crystal & space group & case & theory & remark & result \\
\hline
Y5Ni2Sn & Fmmm & - & r2SCAN & - & density of states within about 0.4 eV of the Fermi level 0.982 states/eV per atom \\
Ca2MgAg3 & P-3m1, trigonal & - & r2SCAN & - & density of states within about 0.4 eV of the Fermi level 0.500 states/eV per atom \\
SnGe11 & Pm, monoclinic & neutral vacancy on the Ge sublattice (V_Ge) (site 2 of 11), cell size N_atoms = 24 & r2SCAN & doubtful: a label or description may not fit the structure that was computed & density of states within about 0.4 eV of the Fermi level 0.159 states/eV per atom \\
NaZr2AsTe2 & R-3m, rhombohedral & neutral Na on the Te site (Na_Te), cell size N_atoms = 24 & r2SCAN & - & density of states within about 0.4 eV of the Fermi level 0.275 states/eV per atom \\
Ti5C3P2 & R-3m & neutral Ti vacancy (site 3 of 3), 40-atom cell & r2SCAN & - & density of states within about 0.4 eV of the Fermi level 0.394 states/eV per atom \\
boron carbide (B13C2) & - & substitutional Ga impurity at the B site (Ga_B) (next to 5 B and 1 C), sublattice concentration 1/52 & PBEsol & - & density of states within about 0.4 eV of the Fermi level 0.180 states/eV per atom \\
Hf3VC2As2 & P3m1, trigonal & neutral vanadium on the Hf site (site 2 of 3), cell size N_atoms = 32 & PBEsol & - & density of states within about 0.4 eV of the Fermi level 0.427 states/eV per atom \\
La6SnBi & P4/mmm, tetragonal & substitutional Ga impurity at the Sn site (Ga_Sn), sublattice concentration 1/4 & r2SCAN & - & density of states within about 0.4 eV of the Fermi level 1.184 states/eV per atom \\
Ta23TiAl6C18 & P31m, trigonal & - & r2SCAN & - & density of states within about 0.4 eV of the Fermi level 0.294 states/eV per atom \\
B8 AlAs & - & substitutional Hf impurity at the Al site (Hf_Al), sublattice concentration 1/18 & LDA & doubtful & density of states within about 0.4 eV of the Fermi level 0.174 states/eV per atom \\
B2 YbCd & - & - & r2SCAN & doubtful & density of states within about 0.4 eV of the Fermi level 5.423 states/eV per atom \\
PtPdSi2 & P2_1/m, monoclinic & substitutional Al impurity at the Si site (Al_Si) (site 1 of 2), with 25% aluminum and -2% equibiaxial strain parallel to (100) in the ordered crystal's frame & optB88-vdW & - & density of states within about 0.4 eV of the Fermi level 0.218 states/eV per atom \\
La2CuZn4Al3 & P-4m2, tetragonal & - & PBEsol & - & density of states within about 0.4 eV of the Fermi level 0.493 states/eV per atom \\
ZrS & P4/nmm & Bi substituting for Zr, 1 in 16 & PBEsol & - & density of states within about 0.4 eV of the Fermi level 0.574 states/eV per atom \\
ScPdNiSi3 & C2/m & - & r2SCAN & - & density of states within about 0.4 eV of the Fermi level 0.368 states/eV per atom \\
ordered Ta0.5Nb0.5N & P321, trigonal & - & r2SCAN+rVV10 & - & density of states within about 0.4 eV of the Fermi level 0.113 states/eV per atom \\
Nb4O5 & P42/nmc & V substituting for Nb, 1 in 16 & r2SCAN & - & density of states within about 0.4 eV of the Fermi level 0.313 states/eV per atom \\
ordered Ba0.75Sr0.25Mg2 & R3m, rhombohedral & neutral Mg self-interstitial (Mg_i), cell size N_atoms = 48 & MS-PBEl & - & density of states within about 0.4 eV of the Fermi level 0.810 states/eV per atom \\
Ba5Sr5Mg2 & C2/m & - & r2SCAN & - & density of states within about 0.4 eV of the Fermi level 1.334 states/eV per atom \\
BiP & P2/m, monoclinic & - & HSEsol & - & density of states within about 0.4 eV of the Fermi level 0.119 states/eV per atom \\
ordered Hf0.5Ti1.5Ga & Pmc2_1, orthorhombic & - & r2SCAN & - & density of states within about 0.4 eV of the Fermi level 1.005 states/eV per atom \\
Ti6Rh7Al16 & Fm-3m, cubic & substitutional Nb impurity at the Ti site (Nb_Ti), sublattice concentration 1/6 & HSE06 & - & density of states within about 0.4 eV of the Fermi level 0.295 states/eV per atom \\
MoCo4Pt & F-43m, cubic & - & r2SCAN & doubtful & density of states within about 0.4 eV of the Fermi level 1.085 states/eV per atom; spin polarisation near the Fermi level -50.58 %; largest spin moment on one atom 1.833 μB \\
AlB2 & P6/mmm, hexagonal & substitutional Pd impurity at the Al site (Pd_Al), sublattice concentration 1/24 & r2SCAN+rVV10 & - & density of states within about 0.4 eV of the Fermi level 0.128 states/eV per atom \\
Mg2HfPb & P4/mmm, tetragonal & - & rev-vdW-DF2 & - & density of states within about 0.4 eV of the Fermi level 0.506 states/eV per atom \\
Zr5Zn2Sn & Fmmm & neutral Sn vacancy, 32-atom cell & PBEsol & - & density of states within about 0.4 eV of the Fermi level 1.331 states/eV per atom \\
Zr2Co2Al & P4/mbm, tetragonal & - & r2SCAN & - & density of states within about 0.4 eV of the Fermi level 0.932 states/eV per atom \\
TaNbN & P-3m1, trigonal & - & LDA & - & density of states within about 0.4 eV of the Fermi level 0.438 states/eV per atom \\
TaW3Mo4 & Pmmm, orthorhombic & substitutional vanadium impurity at the Mo site (next to 8 W), sublattice concentration 1/16 & PBEsol & - & density of states within about 0.4 eV of the Fermi level 0.475 states/eV per atom \\
BaAu2SnSb & I-4m2, tetragonal & neutral vacancy on the Sn sublattice (V_Sn), cell size N_atoms = 25 & HSE06 & - & density of states within about 0.4 eV of the Fermi level 0.320 states/eV per atom \\
CmPt2 & Fd-3m & - & v2-sregTM & - & density of states within about 0.4 eV of the Fermi level 0.527 states/eV per atom; spin polarisation near the Fermi level 2.12 %; largest spin moment on one atom 6.669 μB \\
ordered Mg1.5Zn0.5ScAu & P-4m2, tetragonal & - & HSE12s & - & density of states within about 0.4 eV of the Fermi level 0.421 states/eV per atom \\